DFT results

compound; space group; case; functional; remark; result
MnIrB2P2; #1; external pressure of 2 GPa; DFT (PBE); doubtful: the cells may differ in a second way, such as a distortion that only some of them made, so their differences needn't come from the stated change; density of states within about 0.2 eV of the Fermi level 0.149 states/eV per atom
ordered Ge0.5Si0.5P; #8; (010) in-plane biaxial strain of +3%; WC; -; "density of states within about 0.2 eV of the Fermi level 0.204 states/eV per atom; mean Fermi velocity 12.41 10⁵ m/s"
YNi2B2C; #139; -; DFT (PBE); -; density of states within about 0.2 eV of the Fermi level 0.504 states/eV per atom
HfMoS4; #187; (0001) in-plane biaxial strain of -1.5%; vdW-DF-C09; doubtful; density of states within about 0.2 eV of the Fermi level 0.127 states/eV per atom